Compound	Space group	System	Theory	Result
Ag3Sn	P63/mmc	start: r²SCAN	G0W0@r²SCAN	τ<sub>e</sub> at 2 eV (G₀W₀) 16.9 fs; inelastic mean free path of electrons at 2 eV from one-shot GW 17.4 nm; G0W0 quasiparticle lifetime of holes 2 eV below the Fermi level 10.1 fs; G0W0 hole inelastic mean free path at 2 eV 7.5 nm; inelastic mean free path of electrons at 5 eV from one-shot GW 3.5 nm
Pt<sub>2</sub>Au<sub>4</sub>Ga	Cmmm	-	G0W0@r²SCAN	τ<sub>e</sub> at 2 eV (G₀W₀) 15.6 fs; inelastic mean free path of electrons at 2 eV from one-shot GW 12.4 nm; inelastic mean free path of electrons at 5 eV from one-shot GW 2.9 nm; G0W0 quasiparticle lifetime of holes 2 eV below the Fermi level 9.3 fs; G0W0 hole inelastic mean free path at 2 eV 1.8 nm
cubic silicon diphosphide	-	start: r²SCAN	G0W0@r²SCAN	τ<sub>e</sub> at 2 eV (G₀W₀) 15.5 fs; inelastic mean free path of electrons at 2 eV from one-shot GW 8.4 nm; G0W0 quasiparticle lifetime of holes 2 eV below the Fermi level 13.2 fs; G0W0 hole inelastic mean free path at 2 eV 6.1 nm; inelastic mean free path of electrons at 5 eV from one-shot GW 2.5 nm
AgAl<sub>3</sub>	Pm-3m	-	G0W0@r²SCAN	τ<sub>e</sub> at 2 eV (G₀W₀) 12.6 fs; inelastic mean free path of electrons at 2 eV from one-shot GW 17.1 nm; inelastic mean free path of electrons at 5 eV from one-shot GW 3.3 nm; G0W0 quasiparticle lifetime of holes 2 eV below the Fermi level 9.9 fs; G0W0 hole inelastic mean free path at 2 eV 10.1 nm
Pt3Se4	R-3m	start: r²SCAN	G0W0@r²SCAN	τ<sub>e</sub> at 2 eV (G₀W₀) 7.4 fs; inelastic mean free path of electrons at 2 eV from one-shot GW 2.7 nm; G0W0 quasiparticle lifetime of holes 2 eV below the Fermi level 8.3 fs; G0W0 hole inelastic mean free path at 2 eV 2.4 nm; inelastic mean free path of electrons at 5 eV from one-shot GW 1.3 nm
Ir<sub>2</sub>Be<sub>3</sub>	I4/mmm	start: r²SCAN	G0W0@r²SCAN	τ<sub>e</sub> at 2 eV (G₀W₀) 9.8 fs; inelastic mean free path of electrons at 2 eV from one-shot GW 6.3 nm; G0W0 quasiparticle lifetime of holes 2 eV below the Fermi level 3.9 fs; G0W0 hole inelastic mean free path at 2 eV 1.6 nm; inelastic mean free path of electrons at 5 eV from one-shot GW 2.6 nm
Sc<sub>2</sub>Ti<sub>3</sub>Sn<sub>3</sub>	P6<sub>3</sub>/mcm	start: r²SCAN	G0W0@r²SCAN	τ<sub>e</sub> at 2 eV (G₀W₀) 2.6 fs; inelastic mean free path of electrons at 2 eV from one-shot GW 0.3 nm; G0W0 quasiparticle lifetime of holes 2 eV below the Fermi level 4.7 fs; G0W0 hole inelastic mean free path at 2 eV 1.0 nm; inelastic mean free path of electrons at 5 eV from one-shot GW 0.3 nm
TiTaS<sub>4</sub>	P2/m	start: r²SCAN	G0W0@r²SCAN	τ<sub>e</sub> at 2 eV (G₀W₀) 1.7 fs; inelastic mean free path of electrons at 2 eV from one-shot GW 0.3 nm; G0W0 quasiparticle lifetime of holes 2 eV below the Fermi level 6.9 fs; G0W0 hole inelastic mean free path at 2 eV 3.1 nm; inelastic mean free path of electrons at 5 eV from one-shot GW 0.7 nm
fluorite-type cobalt disilicide	-	-	G0W0@r²SCAN	τ<sub>e</sub> at 2 eV (G₀W₀) 17.4 fs; inelastic mean free path of electrons at 2 eV from one-shot GW 8.8 nm; inelastic mean free path of electrons at 5 eV from one-shot GW 2.9 nm; G0W0 quasiparticle lifetime of holes 2 eV below the Fermi level 5.1 fs; G0W0 hole inelastic mean free path at 2 eV 1.2 nm
KMoS	P6<sub>3</sub>/m	start: r²SCAN	G0W0@r²SCAN	τ<sub>e</sub> at 2 eV (G₀W₀) 2.2 fs; inelastic mean free path of electrons at 2 eV from one-shot GW 0.5 nm; G0W0 quasiparticle lifetime of holes 2 eV below the Fermi level 5.2 fs; G0W0 hole inelastic mean free path at 2 eV 0.9 nm; inelastic mean free path of electrons at 5 eV from one-shot GW 0.2 nm
Sn<sub>5</sub>Te<sub>4</sub>I	I4/m	start: r²SCAN	G0W0@r²SCAN	τ<sub>e</sub> at 2 eV (G₀W₀) 6.2 fs; inelastic mean free path of electrons at 2 eV from one-shot GW 5.8 nm; G0W0 quasiparticle lifetime of holes 2 eV below the Fermi level 16.9 fs; G0W0 hole inelastic mean free path at 2 eV 9.3 nm; inelastic mean free path of electrons at 5 eV from one-shot GW 1.7 nm
V<sub>3</sub>GaC<sub>2</sub>	P6<sub>3</sub>/mmc	-	G0W0@r²SCAN	τ<sub>e</sub> at 2 eV (G₀W₀) 2.8 fs; inelastic mean free path of electrons at 2 eV from one-shot GW 0.6 nm; inelastic mean free path of electrons at 5 eV from one-shot GW 0.5 nm; G0W0 quasiparticle lifetime of holes 2 eV below the Fermi level 6.7 fs; G0W0 hole inelastic mean free path at 2 eV 2.0 nm
ordered ZnGa<sub>0.5</sub>Al<sub>0.5</sub>	R-3m	start: r²SCAN	G0W0@r²SCAN	τ<sub>e</sub> at 2 eV (G₀W₀) 17.0 fs; inelastic mean free path of electrons at 2 eV from one-shot GW 21.1 nm; G0W0 quasiparticle lifetime of holes 2 eV below the Fermi level 11.6 fs; G0W0 hole inelastic mean free path at 2 eV 14.9 nm; inelastic mean free path of electrons at 5 eV from one-shot GW 4.4 nm
Sc<sub>3</sub>S<sub>4</sub>	C2/m	start: r²SCAN	G0W0@r²SCAN	τ<sub>e</sub> at 2 eV (G₀W₀) 1.9 fs; inelastic mean free path of electrons at 2 eV from one-shot GW 0.3 nm; inelastic mean free path of electrons at 5 eV from one-shot GW 0.7 nm
Li<sub>3</sub>Cu<sub>12</sub>Si<sub>4</sub>	I-43d	start: r²SCAN	G0W0@r²SCAN	τ<sub>e</sub> at 2 eV (G₀W₀) 14.8 fs; inelastic mean free path of electrons at 2 eV from one-shot GW 5.9 nm; G0W0 quasiparticle lifetime of holes 2 eV below the Fermi level 12.8 fs; G0W0 hole inelastic mean free path at 2 eV 1.9 nm; inelastic mean free path of electrons at 5 eV from one-shot GW 1.8 nm
Cd<sub>3</sub>In	R-3m	-	G0W0@r²SCAN	τ<sub>e</sub> at 2 eV (G₀W₀) 15.2 fs; inelastic mean free path of electrons at 2 eV from one-shot GW 23.3 nm; inelastic mean free path of electrons at 5 eV from one-shot GW 4.6 nm; G0W0 quasiparticle lifetime of holes 2 eV below the Fermi level 9.8 fs; G0W0 hole inelastic mean free path at 2 eV 14.0 nm